Computed values

Compound  Symmetry  Method  Calculated electronic band gap [eV]
Mg2Rb2SbAs  P4mm  hybrid DFT (HSE06)  1.6
Sc2Ca9O12  P-3m1  hybrid DFT (HSE06)  5.5